DFT results

α-Sn in Fd-3m, +1% biaxial strain in the (110) plane by HSE06 -> lowest optical-branch frequency at the BZ center (negative for an imaginary mode) 190.9 1/cm
InS in P6_3/mmc by PET-OMat-S+D3(BJ) (machine-learned potential) -> lowest optical-branch frequency at the BZ center (negative for an imaginary mode) 24.88 1/cm
SnThTl2S4 in P2/m by HSE06 -> lowest optical-branch frequency at the BZ center (negative for an imaginary mode) 19.04 1/cm
InLiNa2I4 in I4/mmm by PBEsol -> lowest optical-branch frequency at the BZ center (negative for an imaginary mode) -94.80 1/cm, mean clamped-ion dielectric constant 5.303, polarization-averaged long-wavelength refractive index 2.303
Nb2LiNaS4 in P-3m1 by HSE06 -> lowest optical-branch frequency at the BZ center (negative for an imaginary mode) 56.33 1/cm
Au2Ca2PSb in P3m1 by SevenNet-l3i5 (machine-learned potential) -> lowest optical-branch frequency at the BZ center (negative for an imaginary mode) 45.12 1/cm
AcRbS2 in P6_3/mmc by PBEsol -> lowest optical-branch frequency at the BZ center (negative for an imaginary mode) 29.26 1/cm, mean clamped-ion dielectric constant 4.538, polarization-averaged long-wavelength refractive index 2.130, birefringence (ne − no) -0.222
Bi2YLa in R-3m, -0.5% biaxial strain in the (10-10) plane by PBEsol -> lowest optical-branch frequency at the BZ center (negative for an imaginary mode) 85.51 1/cm
V2BC in Amm2 by r2SCAN -> lowest optical-branch frequency at the BZ center (negative for an imaginary mode) 263.7 1/cm
Cu5Ag2 in I4/mmm by MACE-MPA-0 (machine-learned potential) -> lowest optical-branch frequency at the BZ center (negative for an imaginary mode) 62.99 1/cm
TaAg3SSe3 in R3m, -2.25% biaxial strain in the (0001) plane, other dimensions held by PBEsol -> lowest optical-branch frequency at the BZ center (negative for an imaginary mode) 39.32 1/cm, mean clamped-ion dielectric constant 5.867, polarization-averaged long-wavelength refractive index 2.422
ZnCd3Se3Te in Cm, -1.5% uniaxial strain along [100] by Stillinger-Weber (force field) -> lowest optical-branch frequency at the BZ center (negative for an imaginary mode) 65.46 1/cm